compound  symmetry  system  method  remark  result
ordered Ba0.125Sr0.875Sn2  Pm  -  DFT-r2SCAN  -  formation energy -0.55 eV per atom
Pt7Al  Fm-3m  -  DFT-PBEsol  -  resistivity at 300 K 14.5 μΩ cm
SrGaP  P4/nmm  using the SrSnP cell parameters  DFT-r2SCAN  -  calculated band gap 0.00 eV
BaSrSn  F-43m  -  AM05  -  lowest optical phonon at the zone centre (negative if imaginary) 98.24 cm⁻¹
ordered Be2Zn0.5Cd0.5Se3  P1  -  PBEsol+D3(BJ)  -  formation energy -0.67 eV per atom
TaMo3S4Se4  P3m1  -  r²SCAN+D3(BJ)  -  formation energy -0.91 eV per atom
Ga4AlP2Sb3  R3m  on the lattice of Ga4AlP2As3  TASK  -  calculated band gap 0.48 eV
Ti2VCN2  Cm  -  PET-OMat-S (machine-learned potential)  -  volume 9.7 Å³ per atom
InGa2Ge  Pmmm  -  SevenNet-l3i5 (machine-learned potential)  without LO-TO splitting  highest zone-center phonon frequency 120 cm⁻¹
TiRh5  Cmmm  -  PET-MAD-S 1.6 (machine-learned potential)  -  lowest optical phonon at the zone centre (negative if imaginary) 130.7 cm⁻¹
SrZn2F6  P-31m  -  SevenNet-0 (machine-learned potential)  -  volume 14.8 Å³ per atom
LiTiPdIn  F-43m  -  DFT-HSE06  -  calculated band gap 0.84 eV